DFT results

r2SCAN+DMFT at 600 K with no U on the anions, paramagnetic run on Li₄Nb₂O₅ (Cmmm, No. 65), double counting: following, bands: r2scan, kelvin: 600, wavelength: 633 finished: energy of the lowest-lying plasmon mode within DMFT (polarisation-averaged or polarised along the best-conducting direction) = 3.27 eV
r2SCAN+DMFT at 600 K with no U on the anions, paramagnetic run on N₅Sc₄Ti (I4/m, No. 87), double counting: following, bands: r2scan, kelvin: 600, wavelength: 5000 finished: energy of the lowest-lying plasmon mode within DMFT (polarisation-averaged or polarised along the best-conducting direction) = 1.49 eV
r2SCAN+DMFT at 600 K with no U on the anions, paramagnetic run on LiN₄Ti₃ (Cmmm, No. 65) finished: energy of the lowest-lying plasmon mode within DMFT (polarisation-averaged or polarised along the best-conducting direction) = 1.44 eV
r2SCAN+DMFT at 600 K with no U on the anions, paramagnetic run on InO₄W (P2/c, No. 13), double counting: following, bands: r2scan, kelvin: 600, wavelength: 633 finished: energy of the lowest-lying plasmon mode within DMFT (polarisation-averaged or polarised along the best-conducting direction) = 1.81 eV